Cd4SSe2Te (space group I-42m) | Stillinger-Weber (force field) | elastic stiffness coefficient c44 34.06 GPa | Poisson's ratio (Hill) 0.261 | polycrystalline longitudinal sound velocity 4.046 km s⁻¹ | transverse sound velocity vt of the polycrystalline aggregate 2.300 km s⁻¹ | θD from elastic constants 249.5 K
SrPd2Al (space group P63/mmc) | PET-OMAD-S (machine-learned potential) | elastic stiffness coefficient c44 20.74 GPa | Poisson's ratio (Hill) 0.299 | polycrystalline longitudinal sound velocity 3.831 km s⁻¹ | transverse sound velocity vt of the polycrystalline aggregate 2.052 km s⁻¹ | θD from elastic constants 246.1 K
LuH2Br (space group R-3m) | PET-OMAD-S+D3(BJ) (machine-learned potential) | elastic stiffness coefficient c44 16.04 GPa | Poisson's ratio (Hill) 0.284
In2AlPAs2 (space group I-4m2) | PET-OMAD-S (machine-learned potential) | elastic stiffness coefficient c44 38.69 GPa | Poisson's ratio (Hill) 0.295 | Vickers hardness HV from an empirical formula 4.408 GPa | polycrystalline longitudinal sound velocity 4.593 km s⁻¹ | transverse sound velocity vt of the polycrystalline aggregate 2.475 km s⁻¹ | θD from elastic constants 279.8 K